{"formula": "C10H10Cl6IN2P", "sg": "C2/m, monoclinic", "xc": "SOGGA", "remark": "doubtful", "harmonic mean of the directional hole effective masses [mₑ]": 1.960}
{"formula": "Mg2NaAlSe4", "sg": "I-42m, tetragonal", "xc": "r²SCAN", "remark": "doubtful", "harmonic mean of the directional hole effective masses [mₑ]": 1.643}
{"formula": "C6H8N8O8", "sg": "C2/m, monoclinic", "case": "at 3 GPa", "xc": "r2SCAN+D3(BJ)", "harmonic mean of the directional hole effective masses [mₑ]": 1.072}
{"formula": "ZrTiO4", "sg": "P2/c, monoclinic", "case": "-1% biaxial strain in the (010) plane", "xc": "r²SCAN", "harmonic mean of the directional hole effective masses [mₑ]": 1.797, "strain energy [meV per atom]": 3.180, "average in-plane stress (σxx + σyy)/2 (tensile > 0) [GPa]": -4.653}
{"formula": "InScN2", "sg": "P3m1, trigonal", "xc": "r²SCAN", "remark": "doubtful", "harmonic mean of the directional hole effective masses [mₑ]": 0.297}
{"formula": "CsLiZrF6", "sg": "P312, trigonal", "case": "+3% biaxial strain in the (0001) plane, other dimensions held", "xc": "revTPSS", "harmonic mean of the directional hole effective masses [mₑ]": 3.403}
{"formula": "C7H8N4Te", "sg": "P21, monoclinic", "xc": "r2SCAN+D3(BJ)", "harmonic mean of the directional hole effective masses [mₑ]": 4.683}
{"formula": "NaCu3ZrSe2S2", "sg": "Cmm2, orthorhombic", "xc": "r²SCAN", "harmonic mean of the directional hole effective masses [mₑ]": 0.815, "median ħω of optical transitions [eV]": 5.419}
{"formula": "Li3VO4", "sg": "P2/c, monoclinic", "case": "-3% uniaxial strain along [010]", "xc": "GLLB-SC", "harmonic mean of the directional hole effective masses [mₑ]": 1.957}
{"formula": "YBiO4", "sg": "I41/amd, tetragonal", "xc": "LDA+U", "remark": "doubtful", "harmonic mean of the directional hole effective masses [mₑ]": 1.870}
{"formula": "AgSc4AlSe8", "sg": "P-42m", "case": "+2.4% uniaxial strain along [100]", "xc": "r²SCAN", "harmonic mean of the directional hole effective masses [mₑ]": 1.306, "strain energy [meV per atom]": 0.910, "σ (uniaxial, tension positive) [GPa]": 0.456}
{"formula": "KAuCl4", "sg": "C2/c, monoclinic", "case": "on the lattice of RbAuCl4", "xc": "LDA", "harmonic mean of the directional hole effective masses [mₑ]": 2.772}
{"formula": "Rb2MnBr4", "sg": "Fmmm", "case": "+2% uniaxial strain along [001]", "xc": "PBEsol", "harmonic mean of the directional hole effective masses [mₑ]": 1.421, "highest spin moment of any atom [Bohr magnetons]": 4.179, "strain energy [meV per atom]": 1.029, "σ (uniaxial, tension positive) [GPa]": 0.535}
{"formula": "Ag3LaGa2O6", "sg": "C2/m, monoclinic", "xc": "PBEsol", "remark": "doubtful", "harmonic mean of the directional hole effective masses [mₑ]": 1.567}
{"formula": "C14H12F4I2N2", "sg": "P21/c, monoclinic", "xc": "LDA", "harmonic mean of the directional hole effective masses [mₑ]": 2.760}
{"formula": "Hf2SiGeO8", "sg": "I-4m2, tetragonal", "xc": "r²SCAN", "harmonic mean of the directional hole effective masses [mₑ]": 2.619, "median ħω of optical transitions [eV]": 10.24}